Relaxed structures from a DFT study of the solute Mg on the (100) surface of Cu (Fm-3m); unreconstructed, with the step along [011], on the vicinal (9 -1 1) surface with terraces 11.4 Å wide, one Mg per 7.6 Å of step

They can include metastable forms, forms that only their symmetry keeps from distorting, and reference structures, such as a clean host or a free molecule. Many lattices were held, and may come from another functional.

A slab (80 Cu and 1 Mg atoms), relaxed in PBEsol with the first 39 atoms held:
81
Lattice="7.5721 0 0 3.786 11.4974 0 0 0 24.2" pbc="T T F"
Cu 1.262 2.078 5.507
Cu 3.786 2.078 5.507
Cu 6.31 2.078 5.507
Cu 3.786 4.571 5.898
Cu 6.31 4.571 5.898
Cu 8.834 4.571 5.898
Cu 3.786 7.065 6.29
Cu 6.31 7.065 6.29
Cu 8.834 7.065 6.29
Cu 3.786 9.558 6.682
Cu 6.31 9.558 6.682
Cu 8.834 9.558 6.682
Cu 2.524 0.554 7.074
Cu 5.048 0.554 7.074
Cu 7.572 0.554 7.074
Cu 2.524 3.048 7.466
Cu 5.048 3.048 7.466
Cu 7.572 3.048 7.466
Cu 2.524 5.541 7.857
Cu 5.048 5.541 7.857
Cu 7.572 5.541 7.857
Cu 5.048 8.034 8.249
Cu 7.572 8.034 8.249
Cu 10.096 8.034 8.249
Cu 5.048 10.528 8.641
Cu 7.572 10.528 8.641
Cu 10.096 10.528 8.641
Cu 1.262 1.524 9.033
Cu 3.786 1.524 9.033
Cu 6.31 1.524 9.033
Cu 3.786 4.017 9.425
Cu 6.31 4.017 9.425
Cu 8.834 4.017 9.425
Cu 3.786 6.511 9.816
Cu 6.31 6.511 9.816
Cu 8.834 6.511 9.816
Cu 3.786 9.004 10.208
Cu 6.31 9.004 10.208
Cu 8.834 9.004 10.208
Cu 2.524 0 10.6
Cu 5.05 -0.001 10.603
Cu 7.57 -0.001 10.603
Cu 2.524 2.484 11.008
Cu 5.045 2.48 10.998
Cu 7.575 2.48 10.998
Cu 2.524 4.975 11.399
Cu 5.041 4.977 11.387
Cu 7.579 4.977 11.387
Cu 2.524 7.479 11.783
Cu 5.045 7.482 11.772
Cu 7.575 7.482 11.772
Cu 5.05 9.977 12.173
Cu 7.571 9.977 12.173
Cu 10.096 9.989 12.181
Cu 1.254 0.938 12.576
Cu 3.794 0.938 12.576
Cu 6.31 0.955 12.599
Cu 6.31 3.439 12.928
Cu 1.274 3.449 12.982
Cu 3.774 3.449 12.982
Cu 6.31 5.962 13.309
Cu 3.774 5.942 13.355
Cu 8.846 5.942 13.355
Cu 6.31 8.428 13.725
Cu 3.792 8.466 13.712
Cu 8.828 8.466 13.712
Cu 6.31 10.923 14.177
Cu 3.796 10.989 14.197
Cu 8.824 10.989 14.197
Cu 2.524 1.854 14.465
Cu 5.037 1.971 14.508
Cu 7.583 1.971 14.508
Cu 5.101 4.439 14.83
Cu 7.519 4.439 14.83
Cu 5.037 6.886 15.245
Cu 7.583 6.886 15.245
Cu 2.524 7.018 15.241
Mg 2.524 4.373 15.275
Cu 5.042 9.349 15.598
Cu 7.578 9.349 15.598
Cu 10.096 9.433 15.591

A slab (80 Cu and 1 Mg atoms), relaxed in PBEsol with the first 39 atoms held:
81
Lattice="7.5721 0 0 3.786 11.4974 0 0 0 24.2" pbc="T T F"
Cu 1.262 2.078 5.507
Cu 3.786 2.078 5.507
Cu 6.31 2.078 5.507
Cu 3.786 4.571 5.898
Cu 6.31 4.571 5.898
Cu 8.834 4.571 5.898
Cu 3.786 7.065 6.29
Cu 6.31 7.065 6.29
Cu 8.834 7.065 6.29
Cu 3.786 9.558 6.682
Cu 6.31 9.558 6.682
Cu 8.834 9.558 6.682
Cu 2.524 0.554 7.074
Cu 5.048 0.554 7.074
Cu 7.572 0.554 7.074
Cu 2.524 3.048 7.466
Cu 5.048 3.048 7.466
Cu 7.572 3.048 7.466
Cu 2.524 5.541 7.857
Cu 5.048 5.541 7.857
Cu 7.572 5.541 7.857
Cu 5.048 8.034 8.249
Cu 7.572 8.034 8.249
Cu 10.096 8.034 8.249
Cu 5.048 10.528 8.641
Cu 7.572 10.528 8.641
Cu 10.096 10.528 8.641
Cu 1.262 1.524 9.033
Cu 3.786 1.524 9.033
Cu 6.31 1.524 9.033
Cu 3.786 4.017 9.425
Cu 6.31 4.017 9.425
Cu 8.834 4.017 9.425
Cu 3.786 6.511 9.816
Cu 6.31 6.511 9.816
Cu 8.834 6.511 9.816
Cu 3.786 9.004 10.208
Cu 6.31 9.004 10.208
Cu 8.834 9.004 10.208
Cu 5.048 0 10.62
Cu 6.314 11.493 10.61
Cu 11.354 11.493 10.61
Cu 2.522 2.478 10.994
Cu 5.048 2.484 11
Cu 7.574 2.478 10.994
Cu 2.518 4.984 11.37
Cu 5.048 4.993 11.371
Cu 7.578 4.984 11.37
Cu 2.518 7.491 11.782
Cu 5.048 7.49 11.771
Cu 7.578 7.491 11.782
Cu 5.048 9.969 12.173
Cu 7.583 9.985 12.204
Cu 10.086 9.985 12.204
Cu 1.262 0.93 12.588
Cu 3.792 0.958 12.602
Cu 6.304 0.958 12.602
Cu 3.774 3.486 12.923
Cu 6.322 3.486 12.923
Cu 1.262 3.418 12.95
Cu 8.834 5.913 13.324
Cu 3.783 5.964 13.319
Cu 6.313 5.964 13.319
Cu 3.78 8.447 13.729
Cu 6.316 8.447 13.729
Cu 8.834 8.425 13.767
Cu 3.816 10.928 14.198
Cu 6.28 10.928 14.198
Cu 2.544 1.907 14.493
Cu 7.552 1.907 14.493
Cu 5.048 2.172 14.49
Mg 8.834 11.141 14.601
Cu 2.53 4.379 14.843
Cu 7.566 4.379 14.843
Cu 5.048 4.548 14.866
Cu 2.523 6.818 15.24
Cu 7.573 6.818 15.24
Cu 5.048 6.959 15.253
Cu 5.048 9.376 15.63
Cu 7.524 9.207 15.69
Cu 10.144 9.207 15.69

A slab (80 Cu and 1 Mg atoms), relaxed in PBEsol with the first 39 atoms held:
81
Lattice="7.5721 0 0 3.786 11.4974 0 0 0 24.2" pbc="T T F"
Cu 1.262 2.078 5.507
Cu 3.786 2.078 5.507
Cu 6.31 2.078 5.507
Cu 3.786 4.571 5.898
Cu 6.31 4.571 5.898
Cu 8.834 4.571 5.898
Cu 3.786 7.065 6.29
Cu 6.31 7.065 6.29
Cu 8.834 7.065 6.29
Cu 3.786 9.558 6.682
Cu 6.31 9.558 6.682
Cu 8.834 9.558 6.682
Cu 2.524 0.554 7.074
Cu 5.048 0.554 7.074
Cu 7.572 0.554 7.074
Cu 2.524 3.048 7.466
Cu 5.048 3.048 7.466
Cu 7.572 3.048 7.466
Cu 2.524 5.541 7.857
Cu 5.048 5.541 7.857
Cu 7.572 5.541 7.857
Cu 5.048 8.034 8.249
Cu 7.572 8.034 8.249
Cu 10.096 8.034 8.249
Cu 5.048 10.528 8.641
Cu 7.572 10.528 8.641
Cu 10.096 10.528 8.641
Cu 1.262 1.524 9.033
Cu 3.786 1.524 9.033
Cu 6.31 1.524 9.033
Cu 3.786 4.017 9.425
Cu 6.31 4.017 9.425
Cu 8.834 4.017 9.425
Cu 3.786 6.511 9.816
Cu 6.31 6.511 9.816
Cu 8.834 6.511 9.816
Cu 3.786 9.004 10.208
Cu 6.31 9.004 10.208
Cu 8.834 9.004 10.208
Cu 5.049 -0.001 10.607
Cu 7.571 -0.001 10.607
Cu 6.31 11.496 10.608
Cu 2.524 2.488 10.998
Cu 5.05 2.485 11.001
Cu 7.57 2.485 11.001
Cu 2.524 4.978 11.383
Cu 5.05 4.975 11.383
Cu 7.57 4.975 11.383
Cu 2.524 7.483 11.784
Cu 5.044 7.475 11.771
Cu 7.576 7.475 11.771
Cu 5.044 9.978 12.182
Cu 7.577 9.978 12.182
Cu 10.096 9.978 12.192
Cu 1.261 0.957 12.58
Cu 3.787 0.957 12.58
Cu 6.31 0.95 12.591
Cu 1.259 3.447 12.96
Cu 3.789 3.447 12.96
Cu 6.31 3.449 12.969
Cu 3.791 5.94 13.33
Cu 6.31 5.945 13.343
Cu 8.829 5.94 13.33
Cu 6.31 8.429 13.685
Cu 3.769 8.454 13.747
Cu 8.851 8.454 13.747
Cu 3.79 10.976 14.188
Cu 6.31 10.993 14.166
Cu 8.83 10.976 14.188
Cu 2.524 1.947 14.496
Cu 5.048 1.949 14.505
Cu 7.572 1.949 14.505
Cu 2.524 4.404 14.856
Cu 5.046 4.438 14.866
Cu 7.574 4.438 14.866
Cu 2.524 6.85 15.225
Cu 5.039 6.927 15.246
Cu 7.581 6.927 15.246
Cu 5.099 9.386 15.554
Cu 7.521 9.386 15.554
Mg 10.096 9.429 15.978

A slab (81 Cu and 1 Mg atoms), relaxed in PBEsol with the first 39 atoms held:
82
Lattice="7.5721 0 0 3.786 11.4974 0 0 0 24.2" pbc="T T F"
Cu 1.262 2.078 5.507
Cu 3.786 2.078 5.507
Cu 6.31 2.078 5.507
Cu 3.786 4.571 5.898
Cu 6.31 4.571 5.898
Cu 8.834 4.571 5.898
Cu 3.786 7.065 6.29
Cu 6.31 7.065 6.29
Cu 8.834 7.065 6.29
Cu 3.786 9.558 6.682
Cu 6.31 9.558 6.682
Cu 8.834 9.558 6.682
Cu 2.524 0.554 7.074
Cu 5.048 0.554 7.074
Cu 7.572 0.554 7.074
Cu 2.524 3.048 7.466
Cu 5.048 3.048 7.466
Cu 7.572 3.048 7.466
Cu 2.524 5.541 7.857
Cu 5.048 5.541 7.857
Cu 7.572 5.541 7.857
Cu 5.048 8.034 8.249
Cu 7.572 8.034 8.249
Cu 10.096 8.034 8.249
Cu 5.048 10.528 8.641
Cu 7.572 10.528 8.641
Cu 10.096 10.528 8.641
Cu 1.262 1.524 9.033
Cu 3.786 1.524 9.033
Cu 6.31 1.524 9.033
Cu 3.786 4.017 9.425
Cu 6.31 4.017 9.425
Cu 8.834 4.017 9.425
Cu 3.786 6.511 9.816
Cu 6.31 6.511 9.816
Cu 8.834 6.511 9.816
Cu 3.786 9.004 10.208
Cu 6.31 9.004 10.208
Cu 8.834 9.004 10.208
Cu 2.524 0.002 10.605
Cu 3.789 11.495 10.601
Cu 8.831 11.495 10.601
Cu 2.524 2.485 11.001
Cu 5.046 2.486 11.003
Cu 7.574 2.486 11.003
Cu 2.524 4.977 11.381
Cu 5.047 4.982 11.383
Cu 7.573 4.982 11.383
Cu 2.524 7.474 11.773
Cu 5.052 7.483 11.776
Cu 7.568 7.483 11.776
Cu 5.052 9.98 12.182
Cu 7.569 9.98 12.182
Cu 10.096 9.978 12.19
Cu 1.263 0.955 12.588
Cu 3.785 0.955 12.588
Cu 6.31 0.951 12.572
Cu 1.261 3.451 12.963
Cu 3.787 3.451 12.963
Cu 6.31 3.458 12.955
Cu 3.788 5.94 13.337
Cu 8.832 5.94 13.337
Cu 6.31 5.954 13.34
Cu 3.787 8.436 13.717
Cu 8.833 8.436 13.717
Cu 6.31 8.463 13.741
Cu 3.811 10.963 14.178
Cu 6.31 10.98 14.206
Cu 8.809 10.963 14.178
Cu 2.524 1.95 14.507
Cu 5.048 1.964 14.516
Cu 7.572 1.964 14.516
Cu 2.524 4.422 14.863
Cu 5.051 4.437 14.87
Cu 7.57 4.437 14.87
Cu 2.524 6.891 15.239
Cu 5.046 6.922 15.243
Cu 7.574 6.922 15.243
Cu 10.096 9.343 15.606
Cu 5.033 9.389 15.619
Cu 7.587 9.389 15.619
Mg 6.31 0.377 16.25

A slab (81 Cu and 1 Mg atoms), relaxed in PBEsol with the first 39 atoms held:
82
Lattice="7.5721 0 0 3.786 11.4974 0 0 0 24.2" pbc="T T F"
Cu 1.262 2.078 5.507
Cu 3.786 2.078 5.507
Cu 6.31 2.078 5.507
Cu 3.786 4.571 5.898
Cu 6.31 4.571 5.898
Cu 8.834 4.571 5.898
Cu 3.786 7.065 6.29
Cu 6.31 7.065 6.29
Cu 8.834 7.065 6.29
Cu 3.786 9.558 6.682
Cu 6.31 9.558 6.682
Cu 8.834 9.558 6.682
Cu 2.524 0.554 7.074
Cu 5.048 0.554 7.074
Cu 7.572 0.554 7.074
Cu 2.524 3.048 7.466
Cu 5.048 3.048 7.466
Cu 7.572 3.048 7.466
Cu 2.524 5.541 7.857
Cu 5.048 5.541 7.857
Cu 7.572 5.541 7.857
Cu 5.048 8.034 8.249
Cu 7.572 8.034 8.249
Cu 10.096 8.034 8.249
Cu 5.048 10.528 8.641
Cu 7.572 10.528 8.641
Cu 10.096 10.528 8.641
Cu 1.262 1.524 9.033
Cu 3.786 1.524 9.033
Cu 6.31 1.524 9.033
Cu 3.786 4.017 9.425
Cu 6.31 4.017 9.425
Cu 8.834 4.017 9.425
Cu 3.786 6.511 9.816
Cu 6.31 6.511 9.816
Cu 8.834 6.511 9.816
Cu 3.786 9.004 10.208
Cu 6.31 9.004 10.208
Cu 8.834 9.004 10.208
Cu -0.001 -0.001 10.609
Cu 2.525 -0.001 10.609
Cu 5.048 0.003 10.611
Cu 2.53 2.48 10.999
Cu 5.048 2.484 11.005
Cu 7.566 2.48 10.999
Cu 2.53 4.983 11.379
Cu 5.048 4.977 11.382
Cu 7.566 4.983 11.379
Cu 2.525 7.479 11.776
Cu 5.048 7.475 11.779
Cu 7.571 7.479 11.776
Cu 5.048 9.98 12.189
Cu 7.571 9.984 12.187
Cu 10.097 9.984 12.187
Cu 1.262 0.954 12.592
Cu 3.788 0.953 12.6
Cu 6.309 0.953 12.6
Cu 1.262 3.458 12.93
Cu 3.785 3.454 12.967
Cu 6.311 3.454 12.967
Cu 3.786 5.936 13.344
Cu 6.31 5.936 13.344
Cu 8.834 5.937 13.334
Cu 3.785 8.44 13.722
Cu 6.311 8.44 13.722
Cu 8.834 8.44 13.72
Cu 3.788 10.977 14.208
Cu 6.308 10.977 14.208
Cu 8.834 10.976 14.203
Cu 2.537 1.946 14.515
Cu 7.559 1.946 14.515
Cu 5.048 1.959 14.518
Cu 2.535 4.438 14.899
Cu 5.048 4.426 14.89
Cu 7.561 4.438 14.899
Cu 2.521 6.9 15.248
Cu 5.048 6.903 15.246
Cu 7.575 6.9 15.248
Cu 5.048 9.359 15.594
Cu 7.573 9.359 15.591
Cu 10.095 9.359 15.591
Mg 1.262 2.894 16.577
